DFT results

1. 3C-SiC (F4̄3m, #216), substitutional Co impurity at the Si site, 3C polytype, charge 0, spin 1/2, about Cs symmetry, nucleus: Co with 4 C at 1.93 to 1.94 Å, part of the defect and with the most spin: HSE06 integrated spin magnetization in the atom's Voronoi volume 1.424 electrons, PAW-sphere s spin population of the atom 0.011 electrons, PAW-sphere p spin population of the atom 0.007 electrons, Nd↑ − Nd↓ in the atom's PAW sphere 1.329 electrons
2. diamond cubic Si (Fd-3m), interstitial Rh, charge +1, spin 1, about Td symmetry, nucleus: Si with 4 Si at 2.35 Å, 5.93 Å from the atom with the most spin, mean of 12 alike: PBEsol on HSE06 geometries (remark: not a gapped ground state in this method) integrated spin magnetization in the atom's Voronoi volume 0.007 electrons
3. monoclinic HfO₂ (P2₁/c, #14), substitutional In impurity at the Hf site paired with interstitial H, charge -1, spin 1/2, about C1 symmetry, nucleus: Hf with 7 O at 2.05 to 2.23 Å, 3.35 Å from the atom with the most spin: DD-PBE0 on HSE06 geometries (remark: this charge is never the stable one) integrated spin magnetization in the atom's Voronoi volume 0.032 electrons
4. zinc blende SiGe, substitutional Sn impurity at the Ge site paired with a missing Si atom, an ordered alloy, charge 0, spin 1, about C3v symmetry, nucleus: Si with 3 Ge at 2.39 to 2.44 Å and 1 Sn at 2.70 Å, 4.31 Å from the atom with the most spin, mean of 3 alike: HSE06 (remark: the ground state is unsure; probably depends on the cell's size) integrated spin magnetization in the atom's Voronoi volume 0.066 electrons, PAW-sphere s spin population of the atom 0.006 electrons, PAW-sphere p spin population of the atom 0.027 electrons